{"formula": "monoclinic Al2 Ga2 O8 Si1", "sg": "Cm, monoclinic", "case": "+0.75% equibiaxial strain in (001)", "xc": "DFT (PBEsol)", "CBM effective mass [m_0]": 0.36}